First-principles data

r²SCAN+rVV10 predicts that Tl6HgBr8 (R-3) has a high-frequency edge of the phonon DOS of 136 cm-1 and a highest longitudinal-optic mode frequency at the Brillouin zone centre of 134 cm-1.
r²SCAN+rVV10 predicts that RbKCa2Sb2 (P4mm) has a high-frequency edge of the phonon DOS of 237 cm-1, an average phonon frequency of 109 cm-1, a T<sub>D</sub> derived from the average phonon frequency of 209 K, a largest gap in the vibrational density of states (VDOS) of 8 cm-1, a vibrational zero-point energy of 20.3 meV/atom and a mass-specific isochoric heat capacity at 298 K of 0.324 J/g·K.
r²SCAN+U gives double perovskite NaHoNiWO<sub>6</sub> a high-frequency edge of the phonon DOS of 887 cm-1, a highest longitudinal-optic mode frequency at the Brillouin zone centre of 886 cm-1, an average phonon frequency of 348 cm-1, a T<sub>D</sub> derived from the average phonon frequency of 667 K, a largest gap in the vibrational density of states (VDOS) of 12 cm-1 and a vibrational zero-point energy of 64.7 meV/atom.
r²SCAN+rVV10 predicts that β-tellurium(I) iodide has a high-frequency edge of the phonon DOS of 183 cm-1, a highest longitudinal-optic mode frequency at the Brillouin zone centre of 177 cm-1, an average phonon frequency of 83 cm-1, a T<sub>D</sub> derived from the average phonon frequency of 160 K, a largest gap in the vibrational density of states (VDOS) of 0 cm-1 and a vibrational zero-point energy of 15.5 meV/atom. When TeI (α, P-1) is measured, the Debye temperature is 111 K (calorimetric, low-temperature limit, from 1.5 to 5 K).
r²SCAN+U predicts that AgCoInF<sub>6</sub> (P-31c, #163) has a high-frequency edge of the phonon DOS of 488 cm-1, a highest longitudinal-optic mode frequency at the Brillouin zone centre of 488 cm-1, an average phonon frequency of 239 cm-1, a T<sub>D</sub> derived from the average phonon frequency of 458 K, a largest gap in the vibrational density of states (VDOS) of 36 cm-1 and a vibrational zero-point energy of 44.4 meV/atom.
r2SCAN meta-GGA predicts that BaPt(BO<sub>3</sub>)<sub>2</sub> (R-3, #148) has a high-frequency edge of the phonon DOS of 1337 cm-1, a highest longitudinal-optic mode frequency at the Brillouin zone centre of 1335 cm-1, an average phonon frequency of 516 cm-1, a T<sub>D</sub> derived from the average phonon frequency of 991 K, a largest gap in the vibrational density of states (VDOS) of 228 cm-1 and a vibrational zero-point energy of 96.1 meV/atom.
r2SCAN meta-GGA predicts that β-hafnium molybdate (C2/c, #15) has a high-frequency edge of the phonon DOS of 1030 cm-1, an average phonon frequency of 403 cm-1, a T<sub>D</sub> derived from the average phonon frequency of 774 K, a largest gap in the vibrational density of states (VDOS) of 47 cm-1, a vibrational zero-point energy of 75.0 meV/atom and a mass-specific isochoric heat capacity at 298 K of 0.398 J/g·K.
r2SCAN meta-GGA predicts that K<sub>4</sub>Be<sub>3</sub>O<sub>5</sub> (C2/c, #15) has a high-frequency edge of the phonon DOS of 1204 cm-1, a highest longitudinal-optic mode frequency at the Brillouin zone centre of 1204 cm-1, an average phonon frequency of 390 cm-1, a T<sub>D</sub> derived from the average phonon frequency of 749 K, a largest gap in the vibrational density of states (VDOS) of 66 cm-1 and a vibrational zero-point energy of 72.6 meV/atom.
r2SCAN meta-GGA gives Sr<sub>2</sub>Pd<sub>2</sub>Al (Fdd2, #43) a high-frequency edge of the phonon DOS of 309 cm-1, an average phonon frequency of 123 cm-1, a T<sub>D</sub> derived from the average phonon frequency of 236 K, a largest gap in the vibrational density of states (VDOS) of 56 cm-1, a vibrational zero-point energy of 22.9 meV/atom and a mass-specific isochoric heat capacity at 298 K of 0.290 J/g·K.
r2SCAN meta-GGA gives BaSrHfZrO<sub>6</sub> (P2<sub>1</sub>, #4) a high-frequency edge of the phonon DOS of 810 cm-1, an average phonon frequency of 288 cm-1, a T<sub>D</sub> derived from the average phonon frequency of 552 K, a largest gap in the vibrational density of states (VDOS) of 90 cm-1, a vibrational zero-point energy of 53.5 meV/atom and a mass-specific isochoric heat capacity at 298 K of 0.350 J/g·K.
r2SCAN meta-GGA predicts that Na<sub>2</sub>TiOS<sub>2</sub> (P2<sub>1</sub>/c, #14) has a high-frequency edge of the phonon DOS of 811 cm-1, an average phonon frequency of 243 cm-1, a T<sub>D</sub> derived from the average phonon frequency of 465 K, a largest gap in the vibrational density of states (VDOS) of 123 cm-1, a vibrational zero-point energy of 45.1 meV/atom and a mass-specific isochoric heat capacity at 298 K of 0.747 J/g·K.
r2SCAN meta-GGA gives CeHf<sub>7</sub>O<sub>16</sub> (P-1, #2) a high-frequency edge of the phonon DOS of 780 cm-1, a highest longitudinal-optic mode frequency at the Brillouin zone centre of 780 cm-1, an average phonon frequency of 355 cm-1, a T<sub>D</sub> derived from the average phonon frequency of 681 K, a largest gap in the vibrational density of states (VDOS) of 0 cm-1 and a vibrational zero-point energy of 66.0 meV/atom.
r2SCAN meta-GGA predicts that WCo<sub>3</sub> (Pmmn, #59) has a high-frequency edge of the phonon DOS of 311 cm-1, an average phonon frequency of 200 cm-1, a T<sub>D</sub> derived from the average phonon frequency of 383 K, a largest gap in the vibrational density of states (VDOS) of 9 cm-1, a vibrational zero-point energy of 37.1 meV/atom and a mass-specific isochoric heat capacity at 298 K of 0.255 J/g·K.
r2SCAN meta-GGA predicts that Sr<sub>2</sub>PtScO<sub>6</sub> (C2/m, #12) (remark: has imaginary modes; may be too low, without LO-TO splitting) has a high-frequency edge of the phonon DOS of 782 cm-1.
r2SCAN meta-GGA predicts that RuSrF₆ (P1̄) has a high-frequency edge of the phonon DOS of 673 cm-1, a highest longitudinal-optic mode frequency at the Brillouin zone centre of 672 cm-1, an average phonon frequency of 278 cm-1, a T<sub>D</sub> derived from the average phonon frequency of 533 K, a largest gap in the vibrational density of states (VDOS) of 148 cm-1 and a vibrational zero-point energy of 51.7 meV/atom.
r²SCAN+rVV10 predicts that BaGeSe<sub>2</sub> (Pmc2<sub>1</sub>, #26) has a high-frequency edge of the phonon DOS of 271 cm-1, a highest longitudinal-optic mode frequency at the Brillouin zone centre of 271 cm-1, an average phonon frequency of 119 cm-1, a T<sub>D</sub> derived from the average phonon frequency of 228 K, a largest gap in the vibrational density of states (VDOS) of 55 cm-1 and a vibrational zero-point energy of 22.1 meV/atom.
r2SCAN meta-GGA predicts that AlScCa₂S₅ (Cmc2₁) has a high-frequency edge of the phonon DOS of 537 cm-1, a highest longitudinal-optic mode frequency at the Brillouin zone centre of 537 cm-1, an average phonon frequency of 225 cm-1, a T<sub>D</sub> derived from the average phonon frequency of 432 K, a largest gap in the vibrational density of states (VDOS) of 39 cm-1 and a vibrational zero-point energy of 41.9 meV/atom.
r2SCAN meta-GGA gives MgSe2 (Pnnm) a high-frequency edge of the phonon DOS of 306 cm-1, a highest longitudinal-optic mode frequency at the Brillouin zone centre of 306 cm-1, an average phonon frequency of 168 cm-1, a T<sub>D</sub> derived from the average phonon frequency of 322 K, a largest gap in the vibrational density of states (VDOS) of 43 cm-1 and a vibrational zero-point energy of 31.2 meV/atom.
r²SCAN+rVV10 gives SrCaMgAsP (Cmc21) a high-frequency edge of the phonon DOS of 343 cm-1, a highest longitudinal-optic mode frequency at the Brillouin zone centre of 343 cm-1, an average phonon frequency of 182 cm-1, a T<sub>D</sub> derived from the average phonon frequency of 348 K, a largest gap in the vibrational density of states (VDOS) of 0 cm-1 and a vibrational zero-point energy of 33.8 meV/atom.
r2SCAN meta-GGA gives BaNd<sub>2</sub>CoS<sub>5</sub> (I4/mcm, #140) a high-frequency edge of the phonon DOS of 402 cm-1, a highest longitudinal-optic mode frequency at the Brillouin zone centre of 398 cm-1, an average phonon frequency of 172 cm-1, a T<sub>D</sub> derived from the average phonon frequency of 330 K, a largest gap in the vibrational density of states (VDOS) of 69 cm-1 and a vibrational zero-point energy of 32.0 meV/atom.
r2SCAN meta-GGA predicts that aluminium sulphide (Al<sub>2</sub>S<sub>3</sub>) (Cc, #9) has a high-frequency edge of the phonon DOS of 559 cm-1, a highest longitudinal-optic mode frequency at the Brillouin zone centre of 559 cm-1, an average phonon frequency of 285 cm-1, a T<sub>D</sub> derived from the average phonon frequency of 547 K, a largest gap in the vibrational density of states (VDOS) of 24 cm-1 and a vibrational zero-point energy of 53.1 meV/atom.
r²SCAN+rVV10 predicts that Rb3K3SrI8 (R-3m) has a high-frequency edge of the phonon DOS of 143 cm-1, a highest longitudinal-optic mode frequency at the Brillouin zone centre of 143 cm-1, an average phonon frequency of 72 cm-1, a T<sub>D</sub> derived from the average phonon frequency of 139 K, a largest gap in the vibrational density of states (VDOS) of 0 cm-1 and a vibrational zero-point energy of 13.5 meV/atom.
r2SCAN meta-GGA gives SnGeSi2 (I-42d) a high-frequency edge of the phonon DOS of 394 cm-1, an average phonon frequency of 239 cm-1, a T<sub>D</sub> derived from the average phonon frequency of 459 K, a largest gap in the vibrational density of states (VDOS) of 101 cm-1, a vibrational zero-point energy of 44.5 meV/atom and a mass-specific isochoric heat capacity at 298 K of 0.353 J/g·K.
r2SCAN meta-GGA gives hexagonal samarium(III) hydride (P-3c1, #165) (remark: has imaginary modes; may be too low, without LO-TO splitting) a high-frequency edge of the phonon DOS of 1368 cm-1.